r²SCAN run on a-Si3N4 with F and NH after structural rearrangement, one impact of a neutral 5 eV H atom, θ = 0°, impact point 0.1 Å from the uppermost Si atom, impact parameter 0.69 Å to an F at +0.6 Å and 0.10 Å to an Si at −0.8 Å relative to the top, Ts = 0 K, at the instant of maximum projectile force (remark: not checked against measurements; one trajectory, not a mean; a learned potential made the glass) finished: potential energy referenced to the undisturbed surface and a distant projectile = 3.85 eV
RPBE on r2SCAN geometries run on fluorinated monoclinic HfO2(-111) with 18.3 F per nm², after 4.6 exchanges per nm² of O for 2 F, one impact of a neutral 25 eV Ar atom, normal incidence, impact line 0.85 Å from a F atom 2.1 Å below the top and 1.61 Å from a Hf atom 2.9 Å below the top, slab at 0 K, at peak force on the projectile (remark: not checked against measurements; one trajectory, not a mean) finished: potential energy referenced to the undisturbed surface and a distant projectile = 7.90 eV
RPBE on r2SCAN geometries run on Si(100)-(2×1), with one Br on each dimer atom, one impact of a neutral 50 eV Ar atom, incident along the normal, aimed at a point 0.1 Å from the highest Si atom, on a line that passes 0.77 Å from Br 2.1 Å above the top and 0.10 Å from Si at the top, slab at 0 K, at the moment of the greatest force on the projectile (remark: not checked against measurements; one trajectory, not a mean) finished: potential energy referenced to the undisturbed surface and a distant projectile = 25.92 eV